* Cs2Al2P2S (C2/m), (010) surface, 4.0 Å film: WC calculated band gap 1.7 eV